Calculations on a P_Ga center in zinc-blende gallium(III) arsenide (net spin 1 μB at charge +1 and 0 μB at charge 0, in a metastable form at charge 0) with HSE06 (remark: the same atoms are lower as another defect; such barriers missed their lab check, and real ones can be far lower) yield a classical capture barrier from the configuration-coordinate curves (electron capture at charge +1) of 0.10 eV, a Marcus capture barrier (electron capture at charge +1) of 0.09 eV, a classical capture barrier from the configuration-coordinate curves (hole capture at charge 0) of 1.55 eV and a Marcus capture barrier (hole capture at charge 0) of 1.34 eV.